Calculated properties

Within r²SCAN shifted to the HSE06 gap, Cs2SrPuO6 (space group Fm-3m, cubic) is found to have a 589 nm absorption coefficient due to k-conserving transitions of 0.00 per μm and a photovoltaic efficiency limit of a 0.5 μm film from direct optical transitions of 5.8 %.
Within r²SCAN+rVV10 shifted to the HSE06 gap, Sm3Au3Bi4 (space group I-43d, cubic) is found to have a 589 nm absorption coefficient due to k-conserving transitions of 69 per μm and a photovoltaic efficiency limit of a 0.5 μm film from direct optical transitions of 20.8 %.
MgSc2Te4 (space group Fd-3m, cubic) was studied in r²SCAN shifted to the HSE06 gap+SOC, where its 589 nm absorption coefficient due to k-conserving transitions equals 10 per μm and its photovoltaic efficiency limit of a 0.5 μm film from direct optical transitions equals 15.7 %.
half-Heusler FeZrTe was studied in r²SCAN shifted to the HSE06 gap, where its 589 nm absorption coefficient due to k-conserving transitions equals 0.00 per μm and its photovoltaic efficiency limit of a 0.5 μm film from direct optical transitions equals 7.1 %.
Rb2PuBr6 (space group Fm-3m, cubic) was studied in r²SCAN+rVV10 shifted to the HSE06 gap, where its 589 nm absorption coefficient due to k-conserving transitions equals 0.00 per μm and its photovoltaic efficiency limit of a 0.5 μm film from direct optical transitions equals 8.6 %.
Within r²SCAN+rVV10 shifted to the HSE06 gap, Rb2NbCl6 (space group Fm-3m, cubic) is found to have a 589 nm absorption coefficient due to k-conserving transitions of 0.00 per μm and a photovoltaic efficiency limit of a 0.5 μm film from direct optical transitions of 8.6 %.
Within r²SCAN+U shifted to the HSE06 gap, Ba2MnIrO6 (space group Fm-3m, cubic) is found to have a 589 nm absorption coefficient due to k-conserving transitions of 2.1 per μm and a photovoltaic efficiency limit of a 0.5 μm film from direct optical transitions of 24.8 %.
Within r²SCAN+U shifted to the HSE06 gap, Rb2NiPdCl6 (space group Fm-3m) is found to have a 589 nm absorption coefficient due to k-conserving transitions of 0.00 per μm and a photovoltaic efficiency limit of a 0.5 μm film from direct optical transitions of 4.2 %.